formula  symmetry  method  single-crystal elastic constant C44 [GPa]  Poisson's ratio (Voigt–Reuss–Hill average)  longitudinal acoustic velocity (polycrystalline average) [km/s]  polycrystalline transverse sound velocity [km/s]  Debye temperature derived from elastic moduli [K]
Y4AuZn2Al  R-3m  PET-OMat-S (machine-learned potential)  27.21  0.296  4.050  2.179  254.0